First-principles data

Crystal  Space group  Theory  Calculated bandgap energy [eV]
NbHf4N5  I4/m, No. 87  r²SCAN  0.00